DFT results

derived from the RPA on formation and cohesion (on r2SCAN's orbitals) predicts that trigonal Nb4Ba5O15 [P-3m1] has a formation energy per oxygen atom in the random phase approximation of -5.06 eV.
derived from the RPA on formation and cohesion (on r2SCAN's orbitals) predicts that trigonal Ru2BaO6 [P-31m] has a formation energy per oxygen atom in the random phase approximation of -2.21 eV.